Computed values

We ran r2SCAN with HSE06 band edges on an Ag-on-Cd antisite in Ag₂CdGeS₄ in Pmn2₁, No. 31 (in the growth regime where the defect forms most readily) and found that its defect formation energy E^f for a mid-gap Fermi level is -0.04 eV.